Task: estimate the PBEsol + Boltzmann transport with a constant mean free path result for CdPd2Ca2 (#71) (r2SCAN-relaxed structure, a < b < c) (remark: not checked against measurements).
Answer: transverse orbital magnetoresistance Δρ/ρ (averaged over three axes, with field times mean free path at 100 T nm) 1.3 %, transverse orbital magnetoresistance Δρ/ρ (averaged over three axes, with field times mean free path at 1000 T nm) 32 %, longitudinal orbital magnetoresistance Δρ/ρ (averaged over three axes, with field times mean free path at 100 T nm) 0.67 % and longitudinal orbital magnetoresistance Δρ/ρ (averaged over three axes, with field times mean free path at 1000 T nm) 13 %

Q: What does HSE06 + Boltzmann transport with a constant mean free path give for SnRhLu (#189) (r²SCAN geometry) (remark: not checked against measurements)?
A: The transverse orbital magnetoresistance Δρ/ρ (averaged over three axes, with field times mean free path at 100 T nm) is 0.97 %, the transverse orbital magnetoresistance Δρ/ρ (averaged over three axes, with field times mean free path at 1000 T nm) is 22 %, the longitudinal orbital magnetoresistance Δρ/ρ (averaged over three axes, with field times mean free path at 100 T nm) is 0.33 % and the longitudinal orbital magnetoresistance Δρ/ρ (averaged over three axes, with field times mean free path at 1000 T nm) is 6.4 %.

Q: What does LAK + Boltzmann transport with a constant mean free path give for Rh7Mg4As6 (#229) (r²SCAN geometry) (remark: not checked against measurements)?
A: The transverse orbital magnetoresistance Δρ/ρ (averaged over three axes, with field times mean free path at 100 T nm) is 2.5 %, the transverse orbital magnetoresistance Δρ/ρ (averaged over three axes, with field times mean free path at 1000 T nm) is 48 %, the longitudinal orbital magnetoresistance Δρ/ρ (averaged over three axes, with field times mean free path at 100 T nm) is 1.0 % and the longitudinal orbital magnetoresistance Δρ/ρ (averaged over three axes, with field times mean free path at 1000 T nm) is 19 %.

Task: estimate the HSE06 + Boltzmann transport with a constant mean free path result for SnNi2P (#62) (r²SCAN geometry, b < c < a setting) (remark: not checked against measurements).
Answer: transverse orbital magnetoresistance Δρ/ρ (averaged over three axes, with field times mean free path at 100 T nm) 2.8 %, transverse orbital magnetoresistance Δρ/ρ (averaged over three axes, with field times mean free path at 1000 T nm) 44 %, longitudinal orbital magnetoresistance Δρ/ρ (averaged over three axes, with field times mean free path at 100 T nm) 1.2 % and longitudinal orbital magnetoresistance Δρ/ρ (averaged over three axes, with field times mean free path at 1000 T nm) 15 %

Q: What does PBEsol + Boltzmann transport with a constant mean free path give for LuRh4B4 (P42/nmc) (r2SCAN structure) (remark: not checked against measurements)?
A: The transverse orbital magnetoresistance Δρ/ρ (averaged over three axes, with field times mean free path at 100 T nm) is 2.0 %, the transverse orbital magnetoresistance Δρ/ρ (averaged over three axes, with field times mean free path at 1000 T nm) is 40 %, the longitudinal orbital magnetoresistance Δρ/ρ (averaged over three axes, with field times mean free path at 100 T nm) is 0.96 % and the longitudinal orbital magnetoresistance Δρ/ρ (averaged over three axes, with field times mean free path at 1000 T nm) is 17 %.

Q: What does HSE06 + Boltzmann transport with a constant mean free path give for cubic Laves phase Pt2Na (r²SCAN geometry) (remark: not checked against measurements)?
A: The transverse orbital magnetoresistance Δρ/ρ (averaged over three axes, with field times mean free path at 100 T nm) is 1.4 %, the transverse orbital magnetoresistance Δρ/ρ (averaged over three axes, with field times mean free path at 1000 T nm) is 36 %, the longitudinal orbital magnetoresistance Δρ/ρ (averaged over three axes, with field times mean free path at 100 T nm) is 0.69 % and the longitudinal orbital magnetoresistance Δρ/ρ (averaged over three axes, with field times mean free path at 1000 T nm) is 13 %.

Q: What does r2SCAN + SOC + Boltzmann transport with a constant mean free path give for In2Mg5 (#72) (r2SCAN-optimized geometry with lattice parameters c < a < b) (remark: not checked against measurements)?
A: The transverse orbital magnetoresistance Δρ/ρ (averaged over three axes, with field times mean free path at 100 T nm) is 4.3 %, the transverse orbital magnetoresistance Δρ/ρ (averaged over three axes, with field times mean free path at 1000 T nm) is 77 %, the longitudinal orbital magnetoresistance Δρ/ρ (averaged over three axes, with field times mean free path at 100 T nm) is 2.0 % and the longitudinal orbital magnetoresistance Δρ/ρ (averaged over three axes, with field times mean free path at 1000 T nm) is 26 %.

Q: What does r2SCAN + Boltzmann transport with a constant mean free path give for Ta6S (#2) (geometry optimized at the r²SCAN level, axis convention a < c < b) (remark: not checked against measurements)?
A: The transverse orbital magnetoresistance Δρ/ρ (averaged over three axes, with field times mean free path at 100 T nm) is 4.1 %, the transverse orbital magnetoresistance Δρ/ρ (averaged over three axes, with field times mean free path at 1000 T nm) is 100 %, the longitudinal orbital magnetoresistance Δρ/ρ (averaged over three axes, with field times mean free path at 100 T nm) is 2.4 % and the longitudinal orbital magnetoresistance Δρ/ρ (averaged over three axes, with field times mean free path at 1000 T nm) is 43 %.

Task: estimate the r2SCAN + SOC + Boltzmann transport with a constant mean free path result for MoHfP (#189) (r²SCAN geometry) (remark: not checked against measurements).
Answer: transverse orbital magnetoresistance Δρ/ρ (averaged over three axes, with field times mean free path at 100 T nm) 2.6 %, transverse orbital magnetoresistance Δρ/ρ (averaged over three axes, with field times mean free path at 1000 T nm) 67 %, longitudinal orbital magnetoresistance Δρ/ρ (averaged over three axes, with field times mean free path at 100 T nm) 1.6 % and longitudinal orbital magnetoresistance Δρ/ρ (averaged over three axes, with field times mean free path at 1000 T nm) 32 %

Task: estimate the r2SCAN + SOC + Boltzmann transport with a constant mean free path result for OsW2B2 (#58) (r2SCAN-optimized geometry with lattice parameters c < a < b) (remark: not checked against measurements).
Answer: transverse orbital magnetoresistance Δρ/ρ (averaged over three axes, with field times mean free path at 100 T nm) 4.1 %, transverse orbital magnetoresistance Δρ/ρ (averaged over three axes, with field times mean free path at 1000 T nm) 95 %, longitudinal orbital magnetoresistance Δρ/ρ (averaged over three axes, with field times mean free path at 100 T nm) 1.4 % and longitudinal orbital magnetoresistance Δρ/ρ (averaged over three axes, with field times mean free path at 1000 T nm) 22 %

Task: estimate the PBEsol + Boltzmann transport with a constant mean free path result for purple plague (gold dialuminide) (r²SCAN geometry) (remark: not checked against measurements).
Answer: transverse orbital magnetoresistance Δρ/ρ (averaged over three axes, with field times mean free path at 100 T nm) 0.80 %, transverse orbital magnetoresistance Δρ/ρ (averaged over three axes, with field times mean free path at 1000 T nm) 22 %, longitudinal orbital magnetoresistance Δρ/ρ (averaged over three axes, with field times mean free path at 100 T nm) 0.82 % and longitudinal orbital magnetoresistance Δρ/ρ (averaged over three axes, with field times mean free path at 1000 T nm) 18 %

Q: What does r2SCAN + SOC + Boltzmann transport with a constant mean free path give for Zr5Sb3P (#193) (r²SCAN geometry) (remark: not checked against measurements)?
A: The transverse orbital magnetoresistance Δρ/ρ (averaged over three axes, with field times mean free path at 100 T nm) is 3.2 %, the transverse orbital magnetoresistance Δρ/ρ (averaged over three axes, with field times mean free path at 1000 T nm) is 87 %, the longitudinal orbital magnetoresistance Δρ/ρ (averaged over three axes, with field times mean free path at 100 T nm) is 1.7 % and the longitudinal orbital magnetoresistance Δρ/ρ (averaged over three axes, with field times mean free path at 1000 T nm) is 29 %.